Computed values

| formula | symmetry | case | theory | remark | result | measured |
|---|---|---|---|---|---|---|
| monoclinic gallia | - | gallium-site sodium, Ga site type: 6 × O at mean 2.00 Å, spin polarization 1 μB at q = -1 and 0 μB at q = -2 | HISS | this method missed its lab check | (2−/−) double acceptor level above the valence band 2.07 eV; (2−/−) double acceptor level below the conduction band 3.32 eV | - |
| Ag_i in amorphous La<sub>2</sub>O<sub>3</sub> | - | energetically preferred site of each cell, arithmetic mean over cells | PBEsol on r2SCAN geometries | not checked against measurements; a learned potential made the glass; this method may prefer other sites | (−/+) transition level above the valence band 1.86 eV | - |
| CuAu-I ordered In<sub>0.5</sub>Ga<sub>0.5</sub>As | - | indium-site silicon adjacent to an indium monovacancy, ordered alloy, lowest-energy configuration for each charge state | r²SCAN | the spin is unsure; not checked against measurements | (−/0) acceptor level above the valence band 0.01 eV; pressure coefficient of the energy separation from the VBM up to the (0/-1) level -28 meV/GPa; pressure derivative of the (0/-1) level depth below the conduction-band minimum 124 meV/GPa | - |
| monoclinic zirconium oxide | P2<sub>1</sub>/c | zirconium-site nickel, μ<sub>tot</sub>(q = +2) = 2 μB, μ<sub>tot</sub>(q = +1) = 1 μB, q = +1 in a metastable atomic configuration | HISS | the same atoms are lower as another defect; the host itself traps this carrier about as well; this method missed its lab check | (+/2+) double donor level above the valence band 0.91 eV; (+/2+) double donor level below the conduction band 5.22 eV | - |
| galena (PbS) | Fm-3m | Y on Pb's site | r2SCAN+rVV10 with HSE06 band edges + a hydrogenic model with r2SCAN's band mass | spin-orbit coupling matters here, and is left out; this method missed its lab check | (0/+) donor level above the valence band 0.80 eV; (0/+) donor level below the conduction band 0.00 eV | - |
| rhombohedral LaAlO3 | R-3c | vanadium (V, which isn't a vacancy) on Al's site, net spin 2 μB at charge 0 and 3 μB at charge -1 | HISS | this method missed its lab check | (−/0) acceptor level above the valence band 4.83 eV; (−/0) acceptor level below the conduction band 1.33 eV | - |
| 4H-carborundum | P6<sub>3</sub>mc | silicon-site vanadium adjacent to a carbon monovacancy, C_h plus Si_h, net spin 0 μB at charge -1, 1 μB at charge -2, metastable at charge -2 | r²SCAN | this method missed its lab check | (2−/−) double acceptor level above the valence band 2.49 eV; (2−/−) double acceptor level below the conduction band 0.12 eV | - |
| 3R-MoS2 | R3m | Sr on Mo's site | DD-RSH-CAM | - | (−/0) acceptor level above the valence band 0.07 eV; (−/0) acceptor level below the conduction band 1.25 eV; (2−/−) double acceptor level above the valence band 0.65 eV; (2−/−) double acceptor level below the conduction band 0.67 eV | - |
| monoclinic InGaZnO<sub>4</sub> (indium gallium zinc oxide) | P2/m | zinc-site lithium adjacent to a fluorine interstitial, ordered cations, spin moment of 2 μB in the 0 charge state and 1 μB in the -1 charge state | HSE | the same atoms are lower as another defect | (−/0) acceptor level above the valence band 0.96 eV; (−/0) acceptor level below the conduction band 2.06 eV | - |
| W_i in amorphous TiO<sub>2</sub> | - | energetically preferred site of each cell, arithmetic mean over cells | r2SCAN+rVV10 on r2SCAN geometries | not checked against measurements; a learned potential made the glass; charge or spin leaves the guest in some cells; a charge between them is left out, as it didn't stay on the guest | (4+/6+) transition level above the valence band 2.48 eV | - |
| Ti interstitial in hydrogenated amorphous silicon nitride (a-SiN:H, 20 at.% H) | - | energetically preferred site of each cell, arithmetic mean over cells | r²SCAN | not checked against measurements; the glass is a bond-switching model; inside a band | (3+/4+) transition level above the valence band -0.56 eV | - |
| N on O's site in amorphous In-Ga-Zn oxide (In:Ga:Zn = 5:1:3) | - | at an O site originally bonded to Zn at 1.91 Å, Zn at 1.99 Å, In at 2.25 Å | r²SCAN | a learned potential made the glass; not checked against measurements, and a related check on crystals missed; one site in one model | (−/+) transition level above the valence band 0.64 eV | - |
| zircon-type hafnium(IV) silicate | - | silver interstitial | DD-RSH-CAM | a lower state may be missing; the carriers may be the host's own; less sure for a partly filled d or f shell; this method missed its lab check | (+/2+) double donor level above the valence band 2.18 eV; (+/2+) double donor level below the conduction band 6.71 eV; (−/+) transition level above the valence band 6.71 eV; (−/+) transition level below the conduction band 2.19 eV | - |
| F_S in free-standing monolayer 2H-WS<sub>2</sub> under 2% biaxial compressive strain | - | - | rev-vdW-DF2 | such values missed their lab check | (0/+) donor level above the valence band 0.94 eV; (0/+) donor level below the conduction band 0.93 eV; vacuum-aligned ε(+1/0) -4.90 eV; (−/0) acceptor level above the valence band 1.65 eV; (−/0) acceptor level below the conduction band 0.23 eV; vacuum-aligned ε(0/-1) -4.20 eV | - |
| zinc-blende indium monoantimonide | F-43m | indium-site rhodium | DD-RSH-CAM | an unsure finite-size correction; spin-orbit coupling matters here, and is left out; less sure for a partly filled d or f shell; a charge may not be stable; this method missed its lab check | (−/0) acceptor level above the valence band 0.43 eV; (−/0) acceptor level below the conduction band 0.01 eV | - |
| cubic zinc(II) sulfide | - | sulfur-site chlorine | HSE06 + a hydrogenic model with r2SCAN's band mass | the host's gap may be too narrow; this method missed its lab check | (0/+) donor level above the valence band 3.34 eV; (0/+) donor level below the conduction band 0.04 eV | ZnS (phase not stated): defect level below the conduction band 0.1 eV (for Cl, donor, Cl on S site), defect level below the conduction band 100 meV (for Cl, donor, anion site) |
| magnesium aluminium oxide spinel | Fd-3m | aluminum-site nickel | HSE | less sure for a partly filled d or f shell; a charge may not be stable; the host's gap may be too narrow; this method missed its lab check | (2−/−) double acceptor level above the valence band 7.13 eV; (2−/−) double acceptor level below the conduction band 0.06 eV | - |
| cubic ordered In<sub>0.25</sub>Al<sub>0.75</sub>As | P-43m | copper interstitial, ordered alloy | HSE | a lower state may be missing; less sure for a partly filled d or f shell; a charge may not be stable; this method missed its lab check | (0/+) donor level above the valence band 2.07 eV; (0/+) donor level below the conduction band 0.08 eV; (−/0) acceptor level above the valence band 2.10 eV; (−/0) acceptor level below the conduction band 0.05 eV | - |
| zinc-blende gallium monoarsenide | F-43m | arsenic-site tellurium adjacent to a hydrogen interstitial, lowest-energy configuration for each charge state | r²SCAN | the pair may not be bound | (0/2+) transition level above the valence band 0.12 eV; pressure coefficient of the energy separation from the VBM up to the (+2/0) level -39 meV/GPa; pressure derivative of the (+2/0) level depth below the conduction-band minimum 150 meV/GPa | - |
| zircon (ZrSiO<sub>4</sub>) | - | silicon-site titanium | G₀W₀@r2SCAN + r2SCAN relaxation energies | less sure for a partly filled d or f shell; the host's gap may be too narrow; not converged with the cell's size; not checked against measurements | (−/0) acceptor level above the valence band 6.08 eV | - |
| zinc-blende cadmium(II) telluride | - | cadmium-site scandium | HSE06 + a hydrogenic model with r2SCAN's band mass | spin-orbit coupling matters here, and is left out; less sure for a partly filled d or f shell; this method missed its lab check | (0/+) donor level above the valence band 1.56 eV; (0/+) donor level below the conduction band 0.01 eV | - |
| ferroelectric lithium metatantalate | - | tantalum-site rhenium | DD-RSH-CAM | spin-orbit coupling matters here, and is left out; less sure for a partly filled d or f shell; a charge may not be stable | (0/+) donor level above the valence band 3.60 eV; (0/+) donor level below the conduction band 2.94 eV; (−/0) acceptor level above the valence band 3.84 eV; (−/0) acceptor level below the conduction band 2.70 eV | - |
| 1T-hafnium(IV) sulfide | - | hafnium-site sodium | r2SCAN+rVV10 with HSE06 band edges + a polaron self-interaction correction | a charge may not be stable; may be too deep | (2−/+) transition level above the valence band 0.39 eV; (2−/+) transition level below the conduction band 1.47 eV | - |
| diamond (carbon) | - | nitrogen at a substitutional site adjacent to tin at a substitutional site, lowest-energy configuration for each charge state | DD-r2SCAN | - | (0/+) donor level above the valence band 3.54 eV; pressure coefficient of the energy separation from the VBM up to the (+1/0) level 11 meV/GPa; pressure derivative of the (+1/0) level depth below the conduction-band minimum -5 meV/GPa | - |